Computed values

titanium impurity at the (11-22)[1-100] symmetric tilt boundary in hexagonal close-packed ruthenium, solute swapped for a Ru atom 1.2 Å from the plane of the boundary, one per 0.95 nm² of boundary area by r2SCAN meta-GGA (remark: this method missed its lab check) → E_seg vs. substitutional solute in bulk Ru (E_seg < 0: segregation favored) -0.13 eV